{"compound": "UNi2", "space_group": "P63/mmc", "system": "La substituting for U, 1 in 12", "method": "DFT (PBEsol)", "spin polarisation near the Fermi level [%]": 24.22}
{"compound": "Y2FeC2", "space_group": "C2/m", "system": "(001) surface, 11.3 Å film", "method": "r2SCAN meta-GGA", "remark": "doubtful", "spin polarisation near the Fermi level [%]": 4.60}
{"compound": "Zr3VTe8", "space_group": "R-3m", "system": "sheet, 2 layers", "method": "r2SCAN meta-GGA", "remark": "doubtful: the cells may be in different spin or electronic states, so their differences needn't come from the stated change", "spin polarisation near the Fermi level [%]": 65.81, "largest spin moment on one atom [μB]": 1.985}
{"compound": "FePtO2(11-20) slab", "space_group": "R-3m, rhombohedral", "system": "d_slab = 8.3 Å", "method": "r2SCAN meta-GGA", "spin polarisation near the Fermi level [%]": 15.43, "largest spin moment on one atom [μB]": 3.946}